Calculated properties

1. ordered Pb₂CdSe₀.₅Te₂.₅ (P3m1, trigonal): PET-OMat-S (machine-learned potential) volume 32.2 A^3/atom
2. In4AsP3 (Pm-3m), +2% uniaxial strain along [110], other dimensions held: GFN1-xTB (tight binding) total energy per atom referenced to zero strain 3.970 meV atom⁻¹, σ (uniaxial, tension positive) 3.260 GPa
3. Na2Se (Fdd2): DFT-r2SCAN calculated lowest direct bandgap 2.302 eV
4. Ba₂SeS₂ (Cmc2₁, orthorhombic): WC electron effective mass m* 0.48 m₀